Q: What does DFT-r2SCAN give for Ga at the Σ5 (310)[001] symmetric tilt grain boundary in bcc Mo (substituting for Mo 1.2 Å from the boundary plane, one solute atom per 0.78 nm²) (remark: this method missed its lab check)?
A: The segregation energy from a substitutional site in bulk Mo (negative if bound) is -0.38 eV.